Crystal; Symmetry; Case; Method; Remark; Result
Hf₀.₇₅Zr₀.₂₅O₂:Ca (6.25 cat%) in the monoclinic P21/c phase with compensating V_O on 3.12% of sites; -; zero external stress, random alloy modelled by one Hf₂₃Zr₇Ca₂O₆₂ SQS; DFT-r2SCAN; -; "mean static k value at fixed strain 17.9; lowest principal low-frequency permittivity at constant strain, electronic plus ionic 15.1; median principal value of the static relative permittivity tensor, constant strain 18.8; maximum principal static dielectric constant, strain-clamped 19.7"
amorphous phase of In-Ga-Zn-O with 5:1:3 cation stoichiometry; -; "12 O atoms (those within 4 Å of the defect) at an O vacancy holding one H (charge -1; as H on metal; the missing O was bonded to 1 In, 1 Ga and 1 Zn; nearest metals Zn at 1.5 Å, In at 2.1 Å, Ga at 2.5 Å, Zn at 3.3 Å and Zn at 3.4 Å)"; DFT-r2SCAN; "not checked against measurements; a learned potential made the glass; it may ionize in a larger cell; metals trap two of the electrons, and in HSE06 such forms are almost never as stable as charge +1; without the cell's charged background, about 0.2 eV higher per unit of positive charge"; mean initial-state O 1s core-level shift (CLS) in binding energy vs. the same atoms without the defect -0.27 eV
β-Si3N4(10-10) with 4.5 NH2 and 4.5 NH per nm²; -; "etch step (*N)SiF3 + HF(g) + NH3(g) → *NH + NH3(g) + SiF4(g) (HF breaking the last Si-N back bond, with NH3 as the proton's relay; once the site has reacted with 2 HF; the site also has a dative bond to *NH2), 1.32 nm² cell"; transition-state theory on r2SCAN+rVV10; "this method missed its lab check on barriers; the products lie above the transition state"; "log10(k/s⁻¹) for barrier crossing from the adsorbed state at 25 °C -4.5; log10(k/s⁻¹) for barrier crossing from the adsorbed state at 250 °C 2.5; log10(k/s⁻¹) for barrier crossing from the adsorbed state at 600 °C 6.2"
diamond cubic Si; Fd-3m; Zn on Si's site next to interstitial Co, charge 0, spin 1/2, about Cs symmetry, nucleus: Co with 1 Zn at 2.40 Å and 9 Si at 2.46 to 2.84 Å, part of the defect and with the most spin; DD-PBE0 on HSE06 geometries; "not checked against measurements; the ground state is unsure; may be spin-contaminated"; ⁵⁹Co nuclear quadrupole coupling constant 18.4 MHz
uncoated MgO(100) substrate; -; ordered monolayer of the carboxylic acid C7H6O2 (R-COOH → RCOO* + H*, R = phenyl, H* on a surface anion), molecules packed at 4.55 per nm², 2 to a cell; r2SCAN+rVV10 on rev-vdW-DF2 geometries; not checked against measurements; average reaction energy per adsorbate (uncoated surface and gas as reference, negative = favourable) -1.99 eV
one Ne atom on free-standing graphene with a single C vacancy; -; -; r2SCAN+rVV10; r2SCAN+rVV10 missed its lab check on the few such cases measured; physisorption energy E_phys (negative if exothermic) -0.056 eV
reaction RhCl(CO)2* → RhCl(CO)* + CO* on Si-terminated MnP-type RhSi(011) (axes b < a < c) precovered with 7.6 Cl per nm²; -; slab cell with a surface area of 1.58 nm²; harmonic transition-state theory on RPBE//rev-vdW-DF2; "the layer rearranges into a higher form than its reference, and a lower one may exist; any barrier to entering the layer is left out; may be too fast, as any rise to the separated fragments isn't counted"; log10(s_r) at 300 °C, with s_r the reactive sticking coefficient without blocking by the layer -15.5
HCHO* → HCO* + H* on Rh(111) precovered with 9.9 CO/nm²; -; slab cell with a surface area of 1.01 nm²; optB88-vdW//rev-vdW-DF2; "the same calculation in rev-vdW-DF2 missed its lab check on clean surfaces' barriers; the barrier may be too high, as the path starts above the reactants' lowest state"; "activation energy (E_a) relative to the adsorbed reactant state 0.69 eV; reverse activation energy relative to the separately adsorbed products 0.84 eV; transition-state destabilization relative to the clean surface, both energies referenced to the gas (positive = less stable) 0.73 eV"
clean (001)-oriented slab of monoclinic HfO₂; -; etch step Cl2(g) → Cl (on 1 Hf and 1 O) + Cl (on 2 Hf), with the surface's Hf-O formed, and Hf-O parted (Cl2 breaking its Cl-Cl bond), 1.06 nm² slab cell; ωB97M-V//r2SCAN+rVV10; "not checked against measurements; the surface is metastable, as it has a lower form"; "adsorption energy before reaction (negative if bound) -0.50 eV; ΔE from the separated reactants to the product -1.87 eV"
ferroelectric o-phase (Pca21) Hf₀.₅Zr₀.₅O₂ (001) layer between two grounded N-terminated TiN (111) contacts; -; ordered alloy slab spanning 8 cation planes, NaCl-structure TiN constrained to the film's in-plane lattice, one domain, abrupt interfaces, 1/2 extra hydrogen per outermost cation at the top interface, P referenced to cubic fluorite and pointing away from that interface; PBEsol on r2SCAN+rVV10 geometries; "not checked against measurements; an electrode reconstructed; an electrode reconstructed in the reference capacitor; includes any change in the interface's reconstruction"; H uptake energy of the interface relative to the stoichiometric interface and H₂ at 0 K, uncorrected -1.32 eV per H added
oxidation of the Si-Si bond in the SiGe cluster model SiF₃-Si(GeH₃)₃ by aqueous H₂O₂; -; 3 additional explicit water molecules, 1 M etchant, stepwise oxidation; r2SCAN-D4/SMD//B3LYP-D4; this method missed its lab check; "reactant-complex free energy at 25 °C, referenced to the free reactants 33.2 kJ/mol; Gibbs free energy of the first transition state (Si-O bond formation and H transfer) relative to the separated reactants at 25 °C 25.6 kJ/mol; ΔG(separated reactants → intermediate adduct) at 25 °C 20.8 kJ/mol; Gibbs energy of the second transition state relative to the separated reactants (2 Si-O bonds form, Si-Si breaks, O-O breaks and H transfer, 25 °C) 13.2 kJ/mol; ΔG(separated reactants → product complex) at 25 °C -493.9 kJ/mol"
wet-etch step in which aqueous OH⁻ breaks the Si-O bond of the SiO₂ cluster model Si(OH)F₂-OSiH₃; -; explicit solvation by 6 further H2O, 1 mol dm⁻³ etchant, by an associative mechanism; ωB97M-V/C-PCM//B3LYP-D4; this method missed its lab check; ΔG(separated reactants → product complex) at 25 °C -32.8 kJ/mol